| compound | space group | system | theory | remark | heat of formation [eV atom⁻¹] |
|---|---|---|---|---|---|
| WMo3Te8 | Pm | - | r²SCAN+rVV10 | doubtful: it includes the strain energy of another functional's geometry | -0.22 |
| NbTiReWS8 | Pmm2 | - | LDA | - | -1.01 |
| SnSrTi2O6 | Fm-3m | - | revPBE | doubtful: it includes the strain energy of another functional's geometry | -2.46 |
| FePd | R-3m | - | r²SCAN+rVV10 | doubtful: it includes the strain energy of another functional's geometry | -0.03 |
| PtCu2Ga2 | R3m | - | PBE | - | -0.12 |
| TaMoN2I2 | P-6m2 | - | LDA | doubtful: it includes the strain energy of another functional's geometry | -0.15 |
| MgZnO2 | R-3m | - | vdW-DF-cx | - | -2.25 |
| PbHgSSe | P3m1 | - | PBEsol | - | -0.21 |
| Ti4Hf2CN | P-3m1 | - | LDA | - | -0.82 |
| AsGaAlSb3 | Imm2 | - | PW91 | - | 0.04 |
| Si3C2Ge | Pm | - | PET-OMat-S (machine-learned potential) | - | 0.18 |
| NiAl2 | P-3m1 | - | PET-OMat-S (machine-learned potential) | - | -0.32 |
| ScYAl2O6 | P4/mmm | - | PBEsol | - | -3.16 |
| Sn2Si3 | C2/m | - | r2SCAN | - | 0.12 |
| MgCd5Se3Te3 | P3m1 | - | PBE+D3(BJ) | doubtful: the cell isn't fully relaxed | -0.59 |
| InB3N2As2 | P3m1 | - | LDA | doubtful: it includes the strain energy of another functional's geometry | 0.60 |
| LaMn2Ge2 | I4/mmm | spins ferromagnetic | r2SCAN | doubtful: it includes the strain energy of another functional's geometry | -0.49 |
| BeZn3S3Se | R3m | - | PBEsol | - | -0.79 |
| W2Sn3S5Se5 | P3m1 | - | LDA | - | -0.39 |
| K2HgSiSe4 | I-4 | - | PET-MAD-S 1.6 (machine-learned potential) | - | -0.91 |
| SnSiO4 | P2 | - | r2SCAN | doubtful: it includes the strain energy of another functional's geometry | -2.26 |
| In3B5N8 | P3m1 | - | PET-OMAD-S (machine-learned potential) | doubtful: it includes the strain energy of another functional's geometry | 0.11 |
| In3AlP4 | Pmmm | - | PET-MAD-S 1.6 (machine-learned potential) | - | 0.14 |
| In3GaP3Sb | Pm | - | PET-OMAD-S (machine-learned potential) | - | -0.15 |